Computed values

- the reaction Ru(C6H6)(chd)* + O* → Ru(cyclo[CH2CHCHCHCHCH])(C6H6)* + OH* on Ru(0001) precovered with 7.5 O per nm², 1.59 nm² cell, chd: 1,3-cyclohexadiene: harmonic transition-state theory on optB88-vdW//rev-vdW-DF2 (remark: the same calculation in rev-vdW-DF2 missed its lab check on clean surfaces' barriers; may be too fast, as any rise to the separated fragments isn't counted) log10 of the site-normalized forward rate constant in s⁻¹ at unit coverages, 200 °C 1.1, log10 of the site-normalized forward rate constant in s⁻¹ at unit coverages, 300 °C 3.2, log10 of the site-normalized forward rate constant in s⁻¹ at unit coverages, 400 °C 4.7